Computed values

Ba2CaPbTi4O12 (No. 42) was studied in HISS (remark: doubtful: the cell and its end members may not have kept one structure), where its ΔE_mix vs. Pmm2 BaPbTi2O6 and Pmm2 BaCaTi2O6 equals 1.466 meV/atom.